Computed values

1. ditungsten carbide in P-31m, No. 162, Cl at a vacancy trap on the W sublattice: RPBE on rescaled r2SCAN geometries (remark: not checked against measurements) log10 of the vacancies per host atom needed to trap half of the Cl (100 °C) -51.6, log10 of the vacancies per host atom needed to trap half of the Cl (400 °C) -28.9, log10 of the vacancies per host atom needed to trap half of the Cl (800 °C) -18.4